HSE06 run on 4H-SiC in #186, complex of a Si-site vacancy and a vanadium-for-Si substitution, 4H polytype, charge -2, spin 1/2, on the hexagonal site of Si and the quasi-cubic site of Si, about C1 symmetry, nucleus: V with 4 C at 1.77 to 2.08 Å, part of the defect, 4.38 Å from the atom with the most spin (remark: transition-metal guests' couplings missed their lab check; the ground state is unsure; the orbital term is left out, and may be large) finished: isotropic hyperfine constant a_iso of vanadium-51 = 3.11 MHz, dipolar ⁵¹V hyperfine coupling T (A∥ = a_iso + 2T) = 5.86 MHz